Computed values

BaCdIn3 (space group I-4m2, no. 119), +2% uniaxial strain along [100], other dimensions held by r2SCAN -> calculated energy gap 0.00 eV
SrBeAsH (space group P3m1, no. 156) by HLE16 -> calculated energy gap 2.12 eV
InC3O6H3 (space group R3m, no. 160) by PBEsol -> G_VRH 23.20 GPa, Young's modulus E in the Hill approximation 63.98 GPa, elastic stiffness constant C11 142.0 GPa, elastic stiffness constant C12 92.57 GPa, elastic stiffness constant C13 60.30 GPa
NbGaN2 (space group P3m1) by PBEsol -> bulk modulus K 191 GPa
Cd4SbAsCl2 (space group I-4) by PBEsol -> lowest q = 0 optical phonon frequency ν_opt (minus sign if imaginary) 26.56 1/cm
LaZnIn2 (space group C2/m, no. 12) by SOGGA -> volume 24.0 Å³ per atom
Mg2Zr3O8 (space group C2/m) by PBE0 (remark: without LO-TO splitting) -> top zone-centre optical mode 676 1/cm
Hf2CSn MAX phase (space group P63/mmc) by HSE06 -> DOS within ~0.2 eV of E_F 0.285 states/eV per atom
IrRhPt10 (space group I4/mmm, no. 139) by optB88-vdW -> volume 15.5 Å³ per atom
Rb2AuCl (space group Fm-3m) by PBEsol -> formation enthalpy -0.99 eV atom⁻¹
hcp Rh by r2SCAN (remark: without LO-TO splitting) -> top zone-centre optical mode 245 1/cm
PtNO2F6 (space group Cmmm, no. 65), at 1.5 GPa by LDA -> DOS within ~0.2 eV of E_F 0.727 states/eV per atom, spin polarization ratio near the Fermi energy -53.88 %, largest atomic spin magnetic moment 0.434 Bohr magnetons
Al3PAs2 (space group Imm2, no. 44) by rSCAN -> calculated energy gap 1.77 eV
Sn4GeSe6 (space group C2/m, no. 12) by r2SCAN -> DOS within ~0.4 eV of E_F 0.364 states/eV per atom, highest Γ-point phonon frequency of the simulation cell 167.6 1/cm, ΔE_mix vs. C2/m Sn5Se6 and C2/m Ge5Se6 4.131 meV/atom
TaCo2Cu (space group P4/mmm, no. 123) by RPA@r²SCAN -> formation enthalpy -0.06 eV atom⁻¹
TaMo2S5Se (space group P3m1, no. 156) by SevenNet-l3i5 (machine-learned potential) (remark: doubtful: it includes the strain energy of another functional's geometry) -> formation enthalpy -0.88 eV atom⁻¹